pristine β-Ga2O3(010), surface Ga atom (bonded to 3 O, and to Cl of the adsorbate; 0.1 Å below the adsorbate-free surface's top heavy atom; one of 4 alike) beside reacted Si2Cl6 (split into Cl4Si2 (on O) and 2 × Cl (on Ga)), adsorbed at an areal density of 0.73/nm² | r2SCAN+rVV10 (remark: the surface is metastable, as it has a lower form; other products may be lower) | distance from Ga to its nearest bonded O neighbour 1.76 angstrom | longest Ga-O bond distance 1.89 angstrom | interatomic distance of the Ga-Cl bond (substrate to adsorbate) 2.35 angstrom
bare amorphous InGaZnO4 substrate, surface Ga atom (bonded to 3 O, and to N of the adsorbate; 2.6 Å below the adsorbate-free surface's top heavy atom) beside the adsorbed product of the step Hf(NMe2)3* → Hf(NMe2)2* + NMe2* (earlier: Hf(NMe2)4 dissociates at its bond to NMe2), adsorbed at an areal density of 0.86/nm² | r2SCAN+rVV10 (remark: one small patch, and a learned potential made the glass; the product may have lower forms) | distance from Ga to its nearest bonded O neighbour 1.81 angstrom | longest Ga-O bond distance 1.89 angstrom | interatomic distance of the Ga-N bond (substrate to adsorbate) 1.92 angstrom